Computed values

B2 MnPd, under +3.6% shear between [110] and [001] by DFT-r2SCAN (remark: not the ground state) → mean distance to the nearest neighbour 2.648 Å, shortest distance from Mn to its first shell of neighbours 2.648 Å, longest distance from Mn to its first shell of neighbours 2.740 Å
SnClBr3 in Cc, fixed PtClBr3 cell by r2SCAN+D3(BJ) → mean distance to the nearest neighbour 2.486 Å, mean distance from the Sn site to its 6 nearest neighbours 2.598 Å
ordered Hg0.4Zn0.6Se0.8Te0.2 in R3m, +1% biaxial strain in (0001), no Poisson relaxation by DFT-r2SCAN → mean distance to the nearest neighbour 2.554 Å, shortest distance from Hg to its first shell of neighbours 2.656 Å, longest distance from Hg to its first shell of neighbours 2.671 Å
Hf2Ta2CN3 in P4mm, fixed Hf2Zr2CN3 cell by DFT-r2SCAN → mean distance to the nearest neighbour 2.229 Å, mean distance from the Ta site to its 6 nearest neighbours 2.295 Å
Th3Te3H3IBr2 in Cm, fixed Th3Se3H3IBr2 cell by r2SCAN+D3(BJ) → mean distance to the nearest neighbour 2.701 Å, mean distance from the Te site to its 6 nearest neighbours 3.116 Å
Rh4TiAl5 in P4/mmm, fixed Rh4CuAl5 cell by DFT-r2SCAN → mean distance to the nearest neighbour 2.557 Å, mean distance from the Ti site to its 8 nearest neighbours 2.713 Å
LaLiAuAg in R3m, fixed LaPdAuAg cell by DFT-r2SCAN → mean distance to the nearest neighbour 2.795 Å, mean distance from the Li site to its 10 nearest neighbours 2.966 Å
Ta5Hg in P4/mmm, fixed Zr5Hg cell by DFT-r2SCAN → mean distance to the nearest neighbour 2.927 Å, mean distance from the Ta site to its 12 nearest neighbours 3.104 Å
CuGaCl4 in I-4, +2% biaxial strain in (001), no Poisson relaxation by DFT-r2SCAN → mean distance to the nearest neighbour 2.219 Å, shortest distance from Ga to its first shell of neighbours 2.199 Å, longest distance from Ga to its first shell of neighbours 2.199 Å
CuIn2AsSe2 in I-4m2, +3% biaxial strain in the (001) plane, other dimensions held by DFT-r2SCAN → mean distance to the nearest neighbour 2.583 Å, shortest distance from In to its first shell of neighbours 2.669 Å, longest distance from In to its first shell of neighbours 2.687 Å
Sc2O3 in Pbcn, on the lattice of In2O3 by DFT-r2SCAN → mean distance to the nearest neighbour 2.115 Å, mean distance from the Sc site to its 6 nearest neighbours 2.195 Å
PtS2 (platinum(IV) sulfide) in P63mc, fixed SnS2 cell by r2SCAN+D3(BJ) → mean distance to the nearest neighbour 2.419 Å, mean distance from the Pt site to its 6 nearest neighbours 2.419 Å
Mg3BN3 in P4/mmm, +2% biaxial strain in the (001) plane, other dimensions held by DFT-r2SCAN → mean distance to the nearest neighbour 1.756 Å, shortest distance from B to its first shell of neighbours 1.344 Å, longest distance from B to its first shell of neighbours 1.344 Å
Ga3NPAs in Imm2, fixed Al3NPAs cell by DFT-r2SCAN → mean distance to the nearest neighbour 2.189 Å, mean distance from the Ga site to its first shell of neighbours 2.194 Å
WMnNiAl in F-43m, +3% shear strain between [001] and [110] by DFT-r2SCAN → mean distance to the nearest neighbour 2.491 Å, shortest distance from Ni to its first shell of neighbours 2.488 Å, longest distance from Ni to its first shell of neighbours 2.591 Å
ScTaO4 (scandium orthotantalate) in I41md, fixed GaTaO4 cell by DFT-r2SCAN → mean distance to the nearest neighbour 1.935 Å, mean distance from the Sc site to its 6 nearest neighbours 2.027 Å
LuPd2Ag in P4/mmm, fixed ScPd2Ag cell by DFT-r2SCAN → mean distance to the nearest neighbour 2.808 Å, mean distance from the Lu site to its 12 nearest neighbours 2.847 Å
YMoGe in P4/nmm, fixed YTaGe cell by DFT-PBEsol → mean distance to the nearest neighbour 2.784 Å, mean distance from the Mo site to its 8 nearest neighbours 2.760 Å
TeO2F2 in Pmm2, fixed WO2F2 cell by r2SCAN+rVV10 → mean distance to the nearest neighbour 1.876 Å, mean distance from the Te site to its 4 nearest neighbours 1.879 Å
GaSbO4 (gallium antimonate) in C2221, fixed GaAsO4 cell by DFT-r2SCAN → mean distance to the nearest neighbour 1.847 Å, mean distance from the Sb site to its 4 nearest neighbours 1.881 Å
MgCd2S3 in I-4m2, +1.5% uniaxial strain along [001], other dimensions held by DFT-r2SCAN → mean distance to the nearest neighbour 2.511 Å, shortest distance from S to its first shell of neighbours 2.466 Å, longest distance from S to its first shell of neighbours 2.559 Å
Ge5Si2C in P3m1, +1.5% uniaxial strain along [11-20], other dimensions held by DFT-r2SCAN → mean distance to the nearest neighbour 2.235 Å, shortest distance from Ge to its first shell of neighbours 2.260 Å, longest distance from Ge to its first shell of neighbours 2.469 Å
HgO (mercury oxide) in P3221, (11-20) biaxial strain, ε = +1.5% by r2SCAN+D3(BJ) (remark: doubtful) → mean distance to the nearest neighbour 2.033 Å, shortest distance from Hg to its first shell of neighbours 2.033 Å, longest distance from Hg to its first shell of neighbours 2.035 Å
AuCuAl2Se4 in I-4, under +2.25% shear between [100] and [001] by DFT-HSE06 → mean distance to the nearest neighbour 2.429 Å, shortest distance from Au to its first shell of neighbours 2.580 Å, longest distance from Au to its first shell of neighbours 2.636 Å
MgCdTeS in Pm, +1.8% shear strain between [001] and [010] by DFT-HSE06 → mean distance to the nearest neighbour 2.574 Å, shortest distance from S to its first shell of neighbours 2.458 Å, longest distance from S to its first shell of neighbours 2.696 Å
PdIn2 in R-3m, fixed AgIn2 cell by DFT-PBEsol → mean distance to the nearest neighbour 2.823 Å, mean distance from the Pd site to its 12 nearest neighbours 3.047 Å
YRu2Cu2C in P4/mmm, fixed YRu2Zn2C cell by DFT-r2SCAN → mean distance to the nearest neighbour 2.251 Å, mean distance from the Cu site to its 5 nearest neighbours 2.508 Å
ordered Mg0.5Cd0.5MoN2 in P-3m1, fixed MgZnMo2N4 cell by DFT-r2SCAN → mean distance to the nearest neighbour 2.122 Å, mean distance from the Cd site to its 6 nearest neighbours 2.321 Å
ZnAlSbTe in R3m, uniaxial strain ∥ [1-100]: +2%, transverse dimensions constant by DFT-r2SCAN → mean distance to the nearest neighbour 2.650 Å, shortest distance from Sb to its first shell of neighbours 2.625 Å, longest distance from Sb to its first shell of neighbours 2.686 Å
Rb2HfBrI5 in I4mm, on the lattice of Cs2HfBrI5 by DFT-r2SCAN → mean distance to the nearest neighbour 3.079 Å, mean distance from the Rb site to its 12 nearest neighbours 4.139 Å
Nb2C (niobium subcarbide) in P-3m1, +2.4% biaxial strain in (10-10), no Poisson relaxation by DFT-r2SCAN → mean distance to the nearest neighbour 2.203 Å, shortest distance from Nb to its first shell of neighbours 2.203 Å, longest distance from Nb to its first shell of neighbours 2.232 Å
MgCu2SiS4 in Pmn21, +1.5% biaxial strain in the (001) plane, other dimensions held by DFT-r2SCAN → mean distance to the nearest neighbour 2.231 Å, shortest distance from Cu to its first shell of neighbours 2.308 Å, longest distance from Cu to its first shell of neighbours 2.349 Å